SiGe15 [P3m1], neutral Ge vacancy (site 12 of 15), 48-atom cell, Ge-rich by LDA (remark: doubtful: it includes the strain energy of another functional's geometry) -> defect formation energy 2.89 eV
HfTi2N3 [P-3m1], neutral Ti vacancy, 24-atom cell, from the pure elements by PBE -> defect formation energy 3.09 eV